First-principles data

At the r2SCAN+rVV10 level, Sc₅SbTe₄ (space group R-3m) shows a density of 5.60 g/cm^3, an energy above the convex hull of competing phases of -1 meV atom⁻¹, an energy of cohesion of 4.70 eV per atom and a DOS(EF) of 0.60 per eV per atom.

At the DFT-r2SCAN level, ordered TiSn₀.₁₂₅Si₀.₈₇₅ (space group P-1) shows a density of 4.70 g/cm^3, an energy above the convex hull of competing phases of 82 meV atom⁻¹, an energy of cohesion of 5.27 eV per atom and a DOS(EF) of 0.26 per eV per atom.

At the DFT-r2SCAN level, Ni₂LaGe₂ (space group C2/c) shows a density of 7.51 g/cm^3, an energy above the convex hull of competing phases of 26 meV atom⁻¹, an energy of cohesion of 4.87 eV per atom and a DOS(EF) of 0.70 per eV per atom.

According to DFT-r2SCAN, Na5Au10Ga16 (space group P63/m) has a density of 9.28 g/cm^3, an energy above the convex hull of competing phases of -2 meV atom⁻¹, an energy of cohesion of 3.04 eV per atom and a DOS(EF) of 0.23 per eV per atom.

At the r2SCAN+rVV10 level, Cu2HgSiS4 (space group Pmn21) shows a density of 5.30 g/cm^3, an energy above the convex hull of competing phases of -5 meV atom⁻¹ and an energy of cohesion of 3.76 eV per atom. In the lab, it shows a density of 5.2271 g/cm³ (orthorhombic, X-ray density).

At the DFT-r2SCAN level, Ni3RhSi4 (space group P21/m) shows a density of 6.53 g/cm^3, an energy above the convex hull of competing phases of 2 meV atom⁻¹, an energy of cohesion of 5.31 eV per atom and a DOS(EF) of 0.25 per eV per atom.

At the DFT-r2SCAN level, HgNi₂Y₂ (space group Immm) shows a density of 8.43 g/cm^3, an energy above the convex hull of competing phases of 52 meV atom⁻¹, an energy of cohesion of 4.04 eV per atom and a DOS(EF) of 0.66 per eV per atom.

According to DFT-r2SCAN, LuBi3O6 (space group R-3) has a density of 8.83 g/cm^3, an energy above the convex hull of competing phases of 67 meV atom⁻¹ and an energy of cohesion of 4.68 eV per atom.

At the DFT-r2SCAN level, Al₄Fe₅Si (space group C2/m) shows a density of 5.83 g/cm^3, an energy above the convex hull of competing phases of 66 meV atom⁻¹, an energy of cohesion of 4.43 eV per atom and a DOS(EF) of 0.66 per eV per atom.

According to r2SCAN+rVV10, PtZn₃Nd₄Ba₄O₁₅ (space group P6₃mc) has a density of 7.28 g/cm^3 and an energy above the convex hull of competing phases of -3 meV atom⁻¹.

At the r2SCAN+rVV10 level, ordered Mg₀.₇₅Zn₀.₂₅O (space group Pm-3m) shows a density of 4.51 g/cm^3, an energy above the convex hull of competing phases of 17 meV atom⁻¹ and an energy of cohesion of 4.99 eV per atom.

At the r2SCAN+rVV10 level, Cs2PtTe2 (space group Immm) shows a density of 6.35 g/cm^3, an energy above the convex hull of competing phases of -49 meV atom⁻¹ and an energy of cohesion of 3.52 eV per atom.

At the DFT-r2SCAN level, Os₃Ge₇ (space group Im-3m) shows a density of 10.78 g/cm^3, an energy above the convex hull of competing phases of 57 meV atom⁻¹, an energy of cohesion of 5.15 eV per atom and a DOS(EF) of 0.45 per eV per atom.

At the DFT-r2SCAN level, ZrSc₂Te₄ (space group C2/m) shows a density of 5.72 g/cm^3, an energy above the convex hull of competing phases of 27 meV atom⁻¹, an energy of cohesion of 4.56 eV per atom and a DOS(EF) of 0.22 per eV per atom.

According to r2SCAN+rVV10, rock-salt gallium(II) telluride has a density of 6.63 g/cm^3, an energy above the convex hull of competing phases of 185 meV atom⁻¹, an energy of cohesion of 3.00 eV per atom and a DOS(EF) of 0.36 per eV per atom. Experimentally, GaTe (monoclinic, C2/m) has a density of 5.44 g/cm³.

At the r2SCAN+rVV10 level, SnGa₄As₂Se (space group I-42m) shows a density of 5.32 g/cm^3, an energy above the convex hull of competing phases of 58 meV atom⁻¹ and an energy of cohesion of 3.38 eV per atom.